| compound | space group | case | theory | remark | result |
|---|---|---|---|---|---|
| H_i in a melt-quenched a-InGaZnO₄ model, dT/dt = -270 K/ps during the quench | - | model 1 (168 atoms/cell) | r2SCAN + transition-state theory | a learned potential made the glass; the activation energy is too high, to judge by measurements | log₁₀(D₀ / cm² s⁻¹) for charge state +1, 100–400 °C -1.0 |
| amorphous ternary oxide containing gallium and zinc in a mole ratio of 1 to 5 | - | O atom (neighbours Ga at 1.91 Å (which has 4 O), Zn at 1.92 Å (4 O), Zn at 1.97 Å (3 O), Zn at 2.06 Å (3 O); 2.77 Å from the defect) at an O vacancy (charge 0; the missing O was bonded to 4 Zn; nearest metals Zn at 1.6 Å, Zn at 1.7 Å, Zn at 1.7 Å, Zn at 1.9 Å and Zn at 3.7 Å), 1 eV broadening, energies calibrated against the measured ZnO peak | r2SCAN with a full core hole | not checked against measurements; a learned potential made the glass | absolute height of the 1st of 2 peaks in the oxygen K-edge absorption spectrum 1.19 Mb; absolute height of the 2nd of 2 peaks in the oxygen K-edge absorption spectrum 0.50 Mb |
| a-Ga₂O₃ | - | Ga atom (with a share of the trapped electrons; neighbours O at 1.88 and 1.99 Å; H at 1.58 Å; nearest metal Ga at 2.40 Å; 1.0 Å from the defect) at an O vacancy with one H 2.3 Å away (charge -1; as H on metal; the missing O was bonded to 3 Ga; the metals nearest to the vacant site are Ga at 1.0 Å, Ga at 1.7 Å, Ga at 3.0 Å, Ga at 3.5 Å and Ga at 3.6 Å) | r²SCAN | not checked against measurements; a learned potential made the glass; metals trap two of the electrons; includes a lasting rearrangement of the glass; without the cell's charged background, about 0.2 eV higher per unit of positive charge; with the core hole its sign may differ | initial-state Ga 1s core-level binding energy shift relative to the Ga average in the defect-free film 0.09 eV; Ga 1s binding energy shift without final-state effects, relative to the same atom in the absence of the defect -0.02 eV |
| (0001)-oriented wurtzite Al₀.₆₇Sc₀.₃₃N between shorted (110)-oriented molybdenum electrodes | - | 8 cation planes thick, ordered alloy with zigzag chains of the rarer cation, bcc Mo strained to fit the film, abrupt single-domain model, with Ru in place of the metal of the electrode's first plane at its top interface, polarized away from the top interface, planes counted from the interface that the polarization points away from | r2SCAN+rVV10 | not checked against measurements; an electrode reconstructed | mean net Bader charge on the cations of cation layer 1 2.20 e; mean net Bader charge on the cations of cation layer 2 2.23 e; mean net Bader charge on the cations of cation layer 3 2.23 e; mean net Bader charge on the cations of cation layer 4 2.22 e; mean net Bader charge on the cations of cation layer 5 2.22 e; mean net Bader charge on the cations of cation layer 6 2.22 e |
| tungsten disilicide | - | [11̄1] step on the (110) surface, C11b, no reconstruction, monolayer-high step from the (4 3 1̄) vicinal surface, terrace width 13.7 Å, second lowest-energy edge termination in PBEsol at midway chemical potentials, lowest-coordinated atom Si with 5 neighbours, 1 more Si atom per period than bulk crystal and terraces | r2SCAN+rVV10 on rescaled PBEsol geometries | this method missed its lab check | step formation energy per period at chemical potentials midway between the elemental limits 582 meV; step energy per unit length at chemical potentials midway between the pure-element limits 129.0 meV/Å; tungsten-rich step-edge formation energy per repeat (μ_W at its pure-element value) 829 meV; silicon-rich step-edge formation energy per repeat (μ_Si at its pure-element value) 335 meV |
| Co monomer on bare TaC(100) | - | - | r2SCAN+rVV10 | functionals disagree on its spin | nearest-neighbor C distance at the lowest-energy site 1.82 angstrom; vertical distance above the outermost atom of the clean surface, at the minimum-energy site 1.71 angstrom; Bader charge at the lowest-energy site -0.04 e; unsigned Hirshfeld spin moment of the adatom in its ground-state adsorption site 2.21 μ_B |
| Cu3Au | Pm-3m | cleavage on the (111) plane, L12 structure, cut between atomic planes 2.16 Å apart, with Cu and Au outermost on both sides | r²SCAN | - | normal traction Tn at rigid opening δ = 1.05 Å 12.9 GPa; normal traction Tn at rigid opening δ = 1.4 Å 9.58 GPa; normal traction Tn at rigid opening δ = 1.9 Å 5.10 GPa; normal traction Tn at rigid opening δ = 2.6 Å 2.18 GPa; normal traction Tn at rigid opening δ = 3.6 Å 0.51 GPa |
| amorphous ternary oxide containing indium and zinc in a mole ratio of 5 to 1 | - | In atom (bonded to 5 O; 2.52 Å from the defect) at an O vacancy holding two H (charge +2; as one H on metal and a hydroxyl; the missing O was bonded to 2 In and 1 Zn; nearest metals Zn at 1.8 Å, In at 2.2 Å, In at 2.5 Å, In at 3.4 Å and In at 3.4 Å) | LAK on r2SCAN geometries | such values missed their lab check, which had only other elements; a learned potential made the glass | quadrupole coupling constant C_Q of ¹¹⁵In -261 MHz |
| cubic BN (F-43m) with S/(S+N) = 6.25% (5.3×10²¹ cm⁻³) | - | periodic dopants in charge state q = 0, undoped lattice parameters from r2SCAN, w/o SOC | HSE06 on r2SCAN geometries | not checked against measurements | v_doped/v_undoped (band velocity at the Fermi surface, supercell folding corrected) 0.98; spectral weight of the unfolded band at the Fermi surface 92 %; S character of the band at the Fermi surface 13 %; projection of the pristine host band onto the atom the dopant replaces, at the Fermi surface 2.2 % |
| the reaction AlH2(N(CH3)3)* → AlH2* + N(CH3)3* on Al/Cu-terminated θ-CuAl2(101) | - | - | RPBE//rev-vdW-DF2 | this method puts whole depositions too far uphill | reaction energy E_rxn, non-interacting separate adsorbates 0.30 eV |
| reaction Ta(CH3NCH2)(N(CH3)2)4* → Ta(N(CH3)2)4* + CH3NCH2* on N-terminated ε-TaN(10-11) | - | - | harmonic transition-state theory on rev-vdW-DF2 | this method missed its lab check on barriers | log10 of the forward rate constant in s⁻¹ at 200 °C 10.5; log10 of the forward rate constant in s⁻¹ at 300 °C 11.0; log10 of the forward rate constant in s⁻¹ at 400 °C 11.3; log10 of the site-normalized backward rate constant in s⁻¹ at unit coverages, 300 °C -8.5 |
| transition state of the gas-phase oxidative addition Mo(EtCp)2 + NH3 → MoH(EtCp)2(NH2) | - | on the singlet potential energy surface | ωB97X-D3(BJ) | - | absolute value of the imaginary frequency 1249 cm^-1; sum of Hirshfeld atomic charges Σq over the fragment from reactant 1 0.15 e |
| gaseous Cr(CO)4(OH2) | - | name: aquatetracarbonylchromium | G0W0@ωB97X-D3(BJ)//ωB97X-D3(BJ) | not checked against measurements | ionization energy of occupied level 7, counted from the highest, degenerate levels grouped 14.9 eV; ionization energy of occupied level 8, counted from the highest, degenerate levels grouped 15.4 eV; ionization energy of occupied level 9, counted from the highest, degenerate levels grouped 15.6 eV; ionization energy of occupied level 10, counted from the highest, degenerate levels grouped 15.8 eV; ionization energy of occupied level 11, counted from the highest, degenerate levels grouped 17.6 eV; ionization energy of occupied level 12, counted from the highest, degenerate levels grouped 17.8 eV |
| TiN(001)/monoclinic HfO₂(010)/TiN(001) capacitor | - | N atom (bonded to 5 Ti at 2.10 to 2.18 Å and 1 Hf at 2.17 Å; 3.0 Å from the defect's centre; in the electrode's outer plane) at an N vacancy (in the electrode's outer plane) in a stack | LAK ΔSCF on r2SCAN geometries | atoms' shifts narrowly missed their lab check; one small model of the interface; the stack has a lower, rebuilt form | Fermi-level-referenced N 1s binding energy (calibrated with one measured line) 397.32 eV; N 1s XPS chemical shift from the mean line of the electrode interior in the defect-free stack 0.36 eV |
| amorphous In-Ga oxide (In:Ga = 1:2) | - | O atom (neighbours Ga at 1.91 Å (which has 4 O), Ga at 1.93 Å (5 O), In at 2.05 Å (5 O); 1.44 Å from the defect) at an O vacancy (charge +2; the missing O was bonded to 1 In and 2 Ga; nearest metals Ga at 1.7 Å, Ga at 2.0 Å, In at 2.5 Å, Ga at 3.0 Å and Ga at 3.0 Å), 1 eV broadening, energy scale calibrated to ZnO's measured peak | r2SCAN with a full core hole | such values missed their lab check; a learned potential made the glass | oxygen K-edge XAS onset (0.25 Mb cross-section threshold) 532.27 eV; E_centroid (O K-edge XAS, 528–548 eV) 538.63 eV; oxygen K-edge absorption peak energy (1st of 4 peaks) 534.4 eV; E_peak (O K-edge XAS, 2nd of 4 peaks) 536.7 eV; energy position of peak 3 of 4 in the O K-edge absorption spectrum 539.2 eV; O K-edge XANES peak energy (peak 4 of 4) 546.2 eV |
| wurtzite zinc oxide | - | K substituting for Zn, charge 0, spin 1/2, about Cs symmetry, nucleus: Zn with 4 O at 1.94 to 2.07 Å, 2.07 Å from the atom with the most spin | HSE | the isotropic part lacks core polarization | a_iso(⁶⁷Zn) -12.1 MHz; Zn-67 anisotropic HFCC A_dip (A∥ = A_iso + 2A_dip) 1.59 MHz |
| Zn- and W-codoped o-Hf₀.₅Zr₀.₅O₂ (Pca2₁), Zn at 3.12% and W at 3.12% of the cation sublattice | - | zero external stress, random alloy modelled by one Hf₁₅Zr₁₅ZnWO₆₄ SQS | r²SCAN | - | mean static dielectric constant at fixed strain 24.9; static dielectric tensor component ε11 at fixed strain, with 1 along the long axis a 21.3; b-axis static k value at fixed strain 27.0; ε33^S (static, polar axis c) 26.4 |
| amorphous ternary oxide containing indium and gallium in a mole ratio of 2 to 1 | - | Ga atom (bonded to 4 O; to 5 O without the defect; 3.39 Å from the defect) at an O vacancy holding one H (charge -1; as H on metal; the missing O was bonded to 1 In and 2 Ga; nearest metals In at 1.5 Å, Ga at 2.1 Å, Ga at 2.1 Å, In at 3.2 Å and Ga at 3.4 Å) | LAK on r2SCAN geometries | such values missed their lab check; a learned potential made the glass; the structure isn't a minimum in HSE06; it may ionize in a larger cell; metals trap two of the electrons, and in HSE06 such forms are almost never as stable as charge +1 | ⁷¹Ga quadrupole coupling constant (C_Q) -17.7 MHz |
| vapor-phase conversion of MoO₂I₂ and TiCl₄ into MoO₂ClI and TiCl₃I by exchange of ligands | - | - | transition-state theory with Eckart tunneling on ωB97M-V//ωB97X-D3(BJ) | not checked against measurements | log10 k_HPL at 100 °C (k in cm³/molecule/s) -20.0; log10 k_HPL at 200 °C (k in cm³/molecule/s) -19.1; log10 k_HPL at 300 °C (k in cm³/molecule/s) -18.4; log10 k_HPL at 400 °C (k in cm³/molecule/s) -18.0 |
| an extra Sn atom in organosilicate glass (SiCOH) with one methyl group to three Si | - | charge +2, Fermi level at mid-gap, mean over cells' lowest sites | r2SCAN+rVV10 on r2SCAN geometries | not checked against measurements; the glass is a bond-switching model | solution energy relative to bulk Sn 3.35 eV; solution energy referenced to the isolated Sn atom -0.04 eV |
| Si2Cl6 adsorbed on Si-terminated PtSi(011) (axes b < a < c) precovered with 3.8 PF3 per nm² | - | simulation cell of 1.58 nm² in the surface plane | r2SCAN+rVV10//rev-vdW-DF2 | the same calculation in rev-vdW-DF2 missed its lab check on clean surfaces; the layer has a lower arrangement that the search missed | adsorption energy (negative values indicate binding) -0.56 eV; E_ads − E_ads(clean surface), positive if weaker 0.01 eV |
| gaseous MoO2Cl2(thf) | - | name: dichlorodioxo(tetrahydrofuran)molybdenum | G0W0@ωB97X-D3(BJ)//ωB97X-D3(BJ) | not checked against measurements | ionization energy of occupied level 13, counted from the highest, degenerate levels grouped 14.8 eV; ionization energy of occupied level 14, counted from the highest, degenerate levels grouped 14.9 eV; ionization energy of occupied level 15, counted from the highest, degenerate levels grouped 15.1 eV; ionization energy of occupied level 16, counted from the highest, degenerate levels grouped 15.2 eV; ionization energy of occupied level 17, counted from the highest, degenerate levels grouped 16.4 eV; ionization energy of occupied level 18, counted from the highest, degenerate levels grouped 17.7 eV |
| sapphire (alumina) | - | C–C defect pair (C_O–C_O), charge 0, spin 1, about C1 symmetry, nucleus: O with 4 Al at 1.83 to 2.06 Å, 3.48 Å from the atom with the most spin | DD-PBE0 on HSE06 geometries | - | Fermi contact hyperfine coupling a_iso of ¹⁷O -9.24 MHz; electron–nuclear dipolar coupling constant T for ¹⁷O (A∥ = A_iso + 2T) -1.85 MHz; oxygen-17 quadrupole coupling constant (QCC) 2.02 MHz; N↑ − N↓ in the atom's Voronoi cell 0.024 electrons |
| reaction AlH(CH₃)₂* → AlH(CH₃)* + CH₃* on Al-terminated RuAl(100) precovered with 11.2 CO per nm² | - | simulation cell of 1.07 nm² in the surface plane | harmonic transition-state theory on RPBE//rev-vdW-DF2 | the layer rearranges into a higher form than its reference, and a lower one may exist; the barrier may be too low, as DFT didn't follow the whole path | log10 of the reactive uptake coefficient at 300 °C, excluding site blocking by the layer -35.7 |
| RhSi | Pnma | P migration by the interstitial mechanism, at rest P takes a site of Si and pushes that atom out, in the fastest direction, along [010] | r2SCAN + harmonic transition-state theory | not checked against measurements; the lowest interstitial has a host atom off its site, which may take a high barrier to reach; in the undisturbed crystal it would dissolve less, bind to vacancies more strongly and perhaps move faster; one saddle of the network is mostly a move of host atoms, with an assumed prefactor; one hop wasn't confirmed by a DFT saddle, so a barrier may be higher; most of the impurity would be trapped at vacancies, so a measured diffusivity would be lower; reaching this path from the most stable site may cost more | common logarithm of the diffusion constant in m² s⁻¹ at 100 °C -21.1; common logarithm of the diffusion constant in m² s⁻¹ at 400 °C -15.1; common logarithm of the diffusion constant in m² s⁻¹ at 800 °C -12.3; apparent activation energy of the diffusion coefficient at 400 °C 1.00 eV; log₁₀[D₀/(m² s⁻¹)] at 400 °C -7.6 |
| gas-phase reaction HfCl4 + SiH3OH → Hf(OSiH3)Cl3 + HCl | - | second reactant: a molecular model of a lone silanol, in its smallest model; surface modeled: silica | ωB97X-D3(BJ) | - | ΔS of reaction at 1 bar and 298 K -2.7 J/(mol K) |
| a free-standing (100) film of 4 cation layers cut from polar orthorhombic (Pca21) HfO2 | - | polar axis c, with 2 H2O taken up on each face per 25 Å² cell | PBEsol on r2SCAN+rVV10 geometries | not checked against measurements | energy with respect to the bulk monoclinic (P21/c) phase and isolated H₂O at 0 K -9.4 meV per cation |
| C | Fd-3m | O on C's site next to a vacancy of C, net spin 2 μB at charge 0 and 3 μB at charge -1 | DD-r2SCAN | the spin is unsure | mass-weighted displacement ΔQ between charge states 0 and -1 1.61 amu^½ Å; max. atomic displacement, 0/-1 0.30 angstrom |
| amorphous InGaZnO_x (In/Ga/Zn molar ratio 2/1/1) | - | In atom (neighbours O at 2.02, 2.11, 2.17, 2.17 and 2.39 Å; nearest metal In at 3.14 Å; 4.36 Å from the defect) at an O vacancy with one H 3.4 Å away (charge 0; as H on metal; the missing O was bonded to 3 In and 1 Zn; the metals nearest to the vacant site are Ga at 1.7 Å, In at 1.8 Å, In at 2.3 Å, Zn at 2.9 Å and In at 3.6 Å) | LAK on r2SCAN geometries | not checked against measurements; a learned potential made the glass; the isotropic part lacks core polarization; this form is never the stable one in HSE06 | isotropic hyperfine parameter a for In-115 100 MHz; smallest-magnitude eigenvalue of the In-115 hyperfine matrix 98.0 MHz; ¹¹⁵In hyperfine coupling tensor principal component (intermediate in magnitude) 98.0 MHz; principal value of A(¹¹⁵In) with the largest magnitude 104 MHz |
| monoclinic ZrO2 | P21/c | Se on O's site, on the O site with 3 Zr neighbours at a mean 2.09 Å, net spin 0 μB at charge 0 and 1 μB at charge -1 | r²SCAN | one charge would lose its carrier to a band; such energies were too low in their lab check | vertical excitation energy from the defect level to the CBM, initial charge state -1 0.53 eV |
| titanium monosilicide | Pnma | Cr substituting for Ti | PBEsol on r2SCAN geometries | - | μ(Cr) 1.14 μ_B |
| defective α-AlF₃(011̄2) surface with one AlF₃ added as an ad-unit | - | reaction Al* + 3 F* + 3 CF3COOH(g) → Al(CF3COO)3(g) + 3 HF(g) at the added Al atom (originally bonded to 5 F), lateral cell area of 1.92 nm² | HSE06-D3(BJ)//r2SCAN+rVV10 | r2SCAN+rVV10 missed its lab check on which materials etch | overall reaction energy per atom removed 3.15 eV |